IrZnGa₄ (I4/mcm), neutral Zn vacancy, 24 atoms per supercell, pure elements as reference by vdW-DF (remark: doubtful: it includes the strain energy of another functional's geometry) -> formation energy 0.4 eV
LaN2 (I4/mmm), neutral La vacancy, 24-atom cell, La-rich by GGA-PBEsol -> formation energy 4.9 eV
Y₄Pd₃Cu (Pmm2), neutral Y vacancy (next to 1 Cu and 6 Pd), 32 atoms per supercell, pure elements as reference by HSE (remark: doubtful: it includes the strain energy of another functional's geometry) -> formation energy 3.1 eV
TiNb2Sn (P42/mmc), neutral Ti vacancy, 32-atom cell, from the pure elements by HSE (remark: doubtful: it includes the strain energy of another functional's geometry) -> formation energy 2.4 eV
Hg4SSeTe2 (I-42m), neutral Te vacancy, 32-atom cell, from the pure elements by HSE (remark: doubtful: it includes the strain energy of another functional's geometry) -> formation energy 2.8 eV
BaIn₂S₂Se₂ (Cccm), neutral Se vacancy, 28 atoms per supercell, pure elements as reference by r²SCAN -> formation energy 2.7 eV
As₈Te₃ (C2/m), neutral As vacancy (site 4 of 4), tellurium-rich, 33 atoms/cell by HSE06+D3(BJ) (remark: doubtful: it includes the strain energy of another functional's geometry) -> formation energy 2.2 eV
NbWS₄ (P1), neutral W on the Nb site, 36 atoms per supercell, pure elements as reference by rev-vdW-DF2 (remark: doubtful: it includes the strain energy of another functional's geometry) -> formation energy 0.6 eV
Mg₁₀Zn₃Ga₃ (P-62m), neutral Zn vacancy, 32 atoms per supercell, pure elements as reference by r²SCAN -> formation energy 0.5 eV
MnFe14Co (Cmmm), neutral Fe vacancy (site 3 of 6), 32-atom cell, from the pure elements by MACE-MPA-0 (machine-learned potential) -> formation energy 2.0 eV
Ba₂MgB₂S₆ (C2/m), neutral B vacancy, 33 atoms per supercell, pure elements as reference by GGA-PBEsol -> formation energy 3.0 eV
CuGa₂Te₄ (I-42m), neutral Ga on the Te site, 35 atoms per supercell, pure elements as reference by GGA-PBEsol -> formation energy 1.0 eV